Calculated properties

| formula | space group | system | method | remark | workfunction [eV] |
|---|---|---|---|---|---|
| YFe₄Si₂(100) surface | P4₂/mnm, tetragonal | 7.0 Å thick | HISS | doubtful | 4.6 |